Calculated properties

1. (001) NbMoSi surface [No. 62], 12.0 Å thick film: r2SCAN average nearest-neighbor distance ⟨dNN⟩ 2.530 angstrom, separation of the film's two opposite outermost atomic planes 10.42 angstrom, shortest nearest-neighbor distance 2.462 angstrom
2. Y6CSe3S2 [C2/m], (010) surface, 5.8 Å film: r2SCAN average nearest-neighbor distance ⟨dNN⟩ 2.632 angstrom, separation of the film's two opposite outermost atomic planes 4.247 angstrom, shortest nearest-neighbor distance 2.449 angstrom
3. (11-20) SrMgAg2Ga2 surface [No. 164], 9.0 Å thick film: r2SCAN average nearest-neighbor distance ⟨dNN⟩ 2.778 angstrom, separation of the film's two opposite outermost atomic planes 6.874 angstrom, shortest nearest-neighbor distance 2.609 angstrom
4. (11-20) HfWN surface [No. 156], 6.2 Å thick film: r2SCAN average nearest-neighbor distance ⟨dNN⟩ 2.083 angstrom, separation of the film's two opposite outermost atomic planes 4.715 angstrom, shortest nearest-neighbor distance 2.027 angstrom
5. (010) LaTaN2O surface [No. 57], 5.6 Å thick film: HSE06 average nearest-neighbor distance ⟨dNN⟩ 2.032 angstrom, separation of the film's two opposite outermost atomic planes 4.965 angstrom, shortest nearest-neighbor distance 1.863 angstrom
6. (11-20) InAl2NAs2 surface [No. 156], 7.7 Å thick film: r2SCAN average nearest-neighbor distance ⟨dNN⟩ 2.168 angstrom, separation of the film's two opposite outermost atomic planes 6.606 angstrom, shortest nearest-neighbor distance 1.785 angstrom
7. (010) Ba2Cu2BiS5 surface [No. 12], 4.0 Å thick film: r2SCAN average nearest-neighbor distance ⟨dNN⟩ 2.392 angstrom, separation of the film's two opposite outermost atomic planes 3.781 angstrom, shortest nearest-neighbor distance 2.150 angstrom
8. (100) MgHfZn surface [No. 129], 4.8 Å thick film: r2SCAN average nearest-neighbor distance ⟨dNN⟩ 2.812 angstrom, separation of the film's two opposite outermost atomic planes 3.284 angstrom, shortest nearest-neighbor distance 2.776 angstrom
9. (100) Na2CdSnS4 surface [No. 82], 12.9 Å thick film: PBEsol average nearest-neighbor distance ⟨dNN⟩ 2.492 angstrom, separation of the film's two opposite outermost atomic planes 12.49 angstrom, shortest nearest-neighbor distance 2.341 angstrom
10. Cs2NiBr5 [I4mm], (100) surface, 18.8 Å film: r2SCAN average nearest-neighbor distance ⟨dNN⟩ 2.720 angstrom, separation of the film's two opposite outermost atomic planes 18.51 angstrom, shortest nearest-neighbor distance 2.362 angstrom
11. Sr3Ca5 [R-3m], (11-20) surface, 10.0 Å film: r2SCAN average nearest-neighbor distance ⟨dNN⟩ 3.931 angstrom, separation of the film's two opposite outermost atomic planes 8.839 angstrom, shortest nearest-neighbor distance 3.780 angstrom
12. (100) SrPdCuAsSb surface [No. 129], 6.8 Å thick film: r2SCAN average nearest-neighbor distance ⟨dNN⟩ 2.668 angstrom, separation of the film's two opposite outermost atomic planes 4.858 angstrom, shortest nearest-neighbor distance 2.418 angstrom
13. (100) EuPdGe3 surface [No. 107], 6.6 Å thick film: PBEsol average nearest-neighbor distance ⟨dNN⟩ 2.606 angstrom, separation of the film's two opposite outermost atomic planes 4.685 angstrom, shortest nearest-neighbor distance 2.406 angstrom
14. (11-20) Ga4NP2As surface [No. 156], 9.3 Å thick film: r2SCAN average nearest-neighbor distance ⟨dNN⟩ 2.175 angstrom, separation of the film's two opposite outermost atomic planes 8.569 angstrom, shortest nearest-neighbor distance 1.844 angstrom
15. NaDySe2 [R-3m], (11-20) surface, 4.1 Å film: PBEsol average nearest-neighbor distance ⟨dNN⟩ 2.727 angstrom, separation of the film's two opposite outermost atomic planes 2.297 angstrom, shortest nearest-neighbor distance 2.679 angstrom
16. VIrGa, film, in (10-10) orientation,, ~12 Å thick, indexed on the ordered crystal's axes, outermost Ga replaced by In: PBEsol average nearest-neighbor distance ⟨dNN⟩ 2.525 angstrom, distance between the outermost atomic planes 11.33 angstrom, separation between a replacement atom and the closest atom in the rest of the thin film 2.684 angstrom
17. (100) HfTiZnGa surface [No. 119], 6.2 Å thick film: r2SCAN average nearest-neighbor distance ⟨dNN⟩ 2.790 angstrom, separation of the film's two opposite outermost atomic planes 4.294 angstrom, shortest nearest-neighbor distance 2.769 angstrom
18. (100) MgHg2S3 surface [No. 36], 6.1 Å thick film: HSE06 average nearest-neighbor distance ⟨dNN⟩ 2.433 angstrom, separation of the film's two opposite outermost atomic planes 4.189 angstrom, shortest nearest-neighbor distance 2.419 angstrom
19. Co3Si, film, in (100) orientation,, ~8 Å thick, outermost Co replaced by Rh: PBEsol average nearest-neighbor distance ⟨dNN⟩ 2.413 angstrom, distance between the outermost atomic planes 6.201 angstrom, separation between a replacement atom and the closest atom in the rest of the thin film 2.436 angstrom
20. (100) Al2BP2As surface [No. 119], 9.1 Å thick film: r2SCAN average nearest-neighbor distance ⟨dNN⟩ 2.190 angstrom, separation of the film's two opposite outermost atomic planes 8.179 angstrom, shortest nearest-neighbor distance 1.932 angstrom
21. (010) Sc2S3 surface [No. 70], 7.7 Å thick film: HSE06 average nearest-neighbor distance ⟨dNN⟩ 2.496 angstrom, separation of the film's two opposite outermost atomic planes 5.971 angstrom, shortest nearest-neighbor distance 2.462 angstrom
22. (010) SrCuBiSe3 surface [No. 11], 4.1 Å thick film: HSE06 average nearest-neighbor distance ⟨dNN⟩ 2.568 angstrom, separation of the film's two opposite outermost atomic planes 2.588 angstrom, shortest nearest-neighbor distance 2.387 angstrom
23. (010) Ca2GaSi surface [No. 38], 6.6 Å thick film: r2SCAN average nearest-neighbor distance ⟨dNN⟩ 2.784 angstrom, separation of the film's two opposite outermost atomic planes 4.387 angstrom, shortest nearest-neighbor distance 2.437 angstrom
24. orthorhombic BeSiN2 [Pna21], (010) surface, 11.5 Å film: HSE06 average nearest-neighbor distance ⟨dNN⟩ 1.700 angstrom, separation of the film's two opposite outermost atomic planes 10.06 angstrom, shortest nearest-neighbor distance 1.614 angstrom
25. (110) MgGeN2 surface [No. 122], 5.0 Å thick film: HSE06 average nearest-neighbor distance ⟨dNN⟩ 1.841 angstrom, separation of the film's two opposite outermost atomic planes 3.578 angstrom, shortest nearest-neighbor distance 1.732 angstrom
26. OsAl, film, in (110) orientation,, ~11 Å thick, outermost Os replaced by Fe: PBEsol average nearest-neighbor distance ⟨dNN⟩ 2.540 angstrom, distance between the outermost atomic planes 8.575 angstrom, separation between a replacement atom and the closest atom in the rest of the thin film 2.511 angstrom
27. (110) CaLaIrCu surface [No. 38], 8.6 Å thick film: r2SCAN average nearest-neighbor distance ⟨dNN⟩ 2.704 angstrom, separation of the film's two opposite outermost atomic planes 7.295 angstrom, shortest nearest-neighbor distance 2.504 angstrom
28. LaAgZn2 [Pnma], (001) surface, 15.3 Å film: r2SCAN average nearest-neighbor distance ⟨dNN⟩ 2.732 angstrom, separation of the film's two opposite outermost atomic planes 13.60 angstrom, shortest nearest-neighbor distance 2.557 angstrom
29. BaMgS2 [Pnma], (001) surface, 13.8 Å film: HSE06 average nearest-neighbor distance ⟨dNN⟩ 2.599 angstrom, separation of the film's two opposite outermost atomic planes 12.26 angstrom, shortest nearest-neighbor distance 2.366 angstrom
30. CrFeCo2 [I-4m2], (100) surface, 5.2 Å film: PBEsol (remark: doubtful) average nearest-neighbor distance ⟨dNN⟩ 2.412 angstrom, separation of the film's two opposite outermost atomic planes 3.467 angstrom, shortest nearest-neighbor distance 2.381 angstrom
31. (100) CuTa2O6 surface [No. 2], 14.6 Å thick film: HSE06 (remark: not the ground state) average nearest-neighbor distance ⟨dNN⟩ 1.864 angstrom, separation of the film's two opposite outermost atomic planes 13.09 angstrom, shortest nearest-neighbor distance 1.792 angstrom
32. Zr6VGa2, film, in (10-10) orientation,, ~13 Å thick, indexed on the ordered crystal's axes, outermost Ga replaced by Al: PBEsol average nearest-neighbor distance ⟨dNN⟩ 2.767 angstrom, distance between the outermost atomic planes 11.25 angstrom, separation between a replacement atom and the closest atom in the rest of the thin film 2.867 angstrom